DFT results

Task: estimate the rev-vdW-DF2 result for adsorbed AlH(CH3)Cl on Al-terminated θ-CuAl2(001).
Answer: Al-H bond length within the adsorbate 1.75 Å